Simulation summary

When a free-standing (-201) film of 4 cation layers cut from θ (C2/m) Al2O3 (indexed on a 11.8 × 2.9 × 5.6 Å cell, bare) is calculated with r2SCAN+rVV10 (remark: not checked against measurements; the film left that phase as it relaxed, and what it became depends on the search), the surface excess stress per side of the slab, parallel to the 2.90 Å cell axis (negative if compressive) is -4.34 N/m, the half the slab's total excess 2D stress perpendicular to the 2.90 Å lattice vector (tensile positive) is -1.96 N/m and the magnitude of the shear component of the excess stress per face along the 2.90 Å axis is 0.00 N/m.